Simulation summary

compound & space group & system & theory & result \\
\hline
ScGeNO2 & I212121 & on the lattice of ScHfNO2 & HSE & mean distance to the nearest neighbour 2.075 Å; mean distance from the Ge site to its 6 nearest neighbours 2.083 Å \\
alpha-Na2UO4 & - & +1.5% shear, axes [010] and [100] & r²SCAN & mean distance to the nearest neighbour 2.117 Å; shortest distance from U to its first shell of neighbours 1.915 Å; longest distance from U to its first shell of neighbours 1.921 Å \\
CuSnOS & P4/nmm & same cell size and shape as CuGeOS & r²SCAN+rVV10 & mean distance to the nearest neighbour 2.229 Å; mean distance from the Sn site to its 4 nearest neighbours 2.134 Å \\
Al3Sb2Se & Immm & same cell size and shape as Sc3Sb2Se & r²SCAN & mean distance to the nearest neighbour 2.827 Å; mean distance from the Al site to its 6 nearest neighbours 2.876 Å \\